Formula & Symmetry & System & Functional & Remark & Result \\
\hline
nitrided GeO2 on Ge(001) & - & added F atom (bonded to 1 Ge at 1.75 Å; 0.3 Å into the Ge from the interface) at a Ge dangling bond (backed by three Ge) with added F (charge 0; 0.7 Å into the Ge from the interface) in a stack & PBEsol ΔSCF on HSE06 geometries & atoms' shifts narrowly missed their lab check; one small model of the interface & F 1s peak position in binding energy (zero at the Ge VBM, one-point experimental calibration) 684.33 eV \\
amorphous In-Zn oxide (In:Zn = 2:1) & - & In atom (neighbours O at 2.12, 2.16, 2.16 and 2.20 Å; H at 1.82 Å; nearest metal In at 3.24 Å; 1.82 Å from the defect) at an O vacancy holding two H (charge 0; as two H on metals; the missing O was bonded to 4 In; nearest metals In at 1.7 Å, In at 2.4 Å, In at 2.4 Å, In at 2.8 Å and Zn at 3.7 Å) & r2SCAN meta-GGA & such values missed their lab check, which had only other elements; a learned potential made the glass; includes a lasting rearrangement of the glass & ¹¹⁵In C_Q 197 MHz; EFG asymmetry parameter η 0.68 \\
isolated slab with 6 metal-atom layers built from bulk ferroelectric Pca21 HfO$_{2}$ in the (010) orientation & - & polar axis c, 2×1 cell, bare, doped with 1 Al for Hf and 1 interstitial H per 53 Å² cell, dopants in the middle layers & r²SCAN on r²SCAN+rVV10 geometries & not checked against measurements & Al solution energy with α-Al2O3 and H$_{2}$O as reactants and monoclinic HfO$_{2}$ as product 0.336 eV per Al \\
amorphous Al2O3 on amorphous InGa3Zn2O8 & - & Al atom (bonded to 4 O at 1.71 to 1.86 Å; 1.9 Å from the defect's centre; 0.4 Å into the amorphous InGa3Zn2O8 from the interface) at N on O's site with added H (charge +6; 1.6 Å into the amorphous InGa3Zn2O8 from the interface) in a stack & PBEsol ΔSCF on HSE06 geometries & atoms' shifts narrowly missed their lab check; one small model of the interface; includes a wider rearrangement of the stack; an unsure alignment; a final state kept from drawing electrons into an empty level; the frozen core made Al's shifts 12% off in test molecules & Al 2p core-level shift (CLS) referenced to the same atom in the defect-free cell 1.24 eV; Al 2p core-level shift in the initial-state approximation, with respect to the same atom in the absence of the defect 1.13 eV; screening part of the defect-induced Al 2p core-level shift (same atom, with vs. without the defect) 0.11 eV \\
reaction Cu(hfac)2(g) + 2 Zn(C2H5)2(g) → Cu(s) + 2 Zn(C2H5)(hfac)(g) + C2H4(g) + C2H6(g) & - & hfac: hexafluoroacetylacetonate & optB88-vdW//rev-vdW-DF2 & this method missed its lab check, putting depositions too far uphill & ΔE$_{rxn}$ (electronic) -2.43 eV; free energy of reaction, ΔG$_{r}$, at 200 °C and a partial pressure of 1 bar for each gas -3.18 eV; free energy of reaction, ΔG$_{r}$, at 300 °C and a partial pressure of 1 bar for each gas -3.34 eV; free energy of reaction, ΔG$_{r}$, at 400 °C and a partial pressure of 1 bar for each gas -3.49 eV \\
amorphous Ga-Zn-O with Ga:Zn = 1:5 & - & Zn atom (bonded to 3 O and 1 H; to 4 O without the defect; 1.71 Å from the defect) at an O vacancy holding two H (charge 0; as two H on metals; the missing O was bonded to 4 Zn; nearest metals Zn at 2.0 Å, Zn at 2.1 Å, Zn at 2.4 Å, Zn at 2.8 Å and Zn at 2.9 Å) & LAK on r²SCAN geometries & such values missed their lab check; a learned potential made the glass; includes a lasting rearrangement of the glass & C_Q (e²qQ/h) of ⁶⁷Zn 29.0 MHz \\
cubic W & Pm$\bar{3}$n & dissolved Mn & RPBE on r²SCAN geometries & the same calculation in r2SCAN missed its lab check on differences between solutes & activation energy for vacancy-mediated diffusion at equilibrium, referenced to the most stable site 6.18 eV \\
the gas-phase ion-pair formation e⁻ + ScCl2(NMe2) → ScCl2⁻ + NMe2⁺ (rearranged) + e⁻ & - & - & PBE0-D3(BJ)//ωB97X-D3(BJ) & not checked against measurements & thermodynamic threshold energy at 0 K 8.27 eV \\
gaseous GeH3(NCO) & - & name: (isocyanato)germane & binary-encounter-Bethe (BEB) theory on G0W0 levels//ωB97X-D3(BJ) & this method missed its lab check & maximum total EI cross section 8.97 Å² \\
cleavage of CHOH* into COH* + H* on a D0₂₃ ZrAl$_{3}$(110) slab terminated by Al & - & - & RPBE//rev-vdW-DF2 & - & activation energy from the adsorbed reactant 1.26 eV \\
V2N & P-31m & Fe migration by the vacancy mechanism, on V's site, paired with a vacancy of V & RPBE on r²SCAN geometries & the same calculation in r2SCAN missed its lab check & E$_{a}$ for diffusion at constant c$_{v}$ 2.08 eV \\
hexagonal GeO$_{2}$ & - & Si-Al pair (Si$_{Ge}$–Al$_{Ge}$), charge +1, spin 1, about C1 symmetry, nucleus: O with 1 Si at 1.60 Å and 1 Ge at 1.76 Å, 4.94 Å from the atom with the most spin & HSE06 hybrid DFT & - & principal component of A(¹⁷O) with the smallest absolute value 1.61 MHz; ¹⁷O A-tensor eigenvalue of intermediate magnitude 1.72 MHz; largest-magnitude principal value of the ¹⁷O hyperfine tensor -15.4 MHz; A$_{iso}$^core(¹⁷O) 4.63 MHz \\
gas-phase protonolysis TS for SiH$_{2}$ClCH$_{3}$ + H$_{2}$ → SiH$_{3}$Cl + CH$_{4}$ & - & singlet path & ωB97X-D3(BJ) & - & absolute value of the imaginary frequency 1270 1/cm; Si–H bond length (additional bond between the reactants) 1.63 Å; Mayer bond order (MBO) of the additional Si–H bond linking the reactants 0.31; net charge of the first reactant fragment from Hirshfeld population analysis 0.03 e \\
substitutional Ni on W sites at the WSi$_{2}$(110)/TiN(111) interface (tetragonal WSi$_{2}$, Ti-terminated TiN) & - & substituting on the most compressed W site, one solute atom per 0.71 nm², matched at 4:9 surface cells, rotated by 0.2°, TiN strained by 1.2% and 0.4% & r2SCAN meta-GGA & not checked against measurements; an idealized interface, with no sites tried inside the TiN & solute binding energy relative to a substitutional site in bulk WSi$_{2}$, negative if bound -0.06 eV \\
clean InP(110) & - & W atom (in F5W; bonded to 5 F, and to P of the surface) of the adsorbed product of the step WF6 → WF5* + F*, coverage 0.68 per nm² & r²SCAN on r²SCAN+rVV10 geometries & the product may have lower forms; less sure, as electrons probably drifted into a level that the hole pulls down & final-state Bader charge of W, including the core-hole charge 2.61 e; ΔN$_{Bader}$ of the adsorbate (core-hole state minus ground state, overestimates charge transfer) 1.03 \\
Mn substituting for Mo at the coincidence interface of tetragonal MoSi2(110) with N-terminated TiN(111) & - & one solute atom per 0.71 nm², matched at 4:9 surface cells, rotated by 0.1°, TiN strained by 0.9% and 0.6% & GGA-PBEsol & not checked against measurements; an idealized interface, with no sites tried inside the TiN; the solute relaxes over 1 Å off that site & lowest segregation energy, referenced to a substitutional site in bulk MoSi$_{2}$ (negative values favour segregation) -0.82 eV \\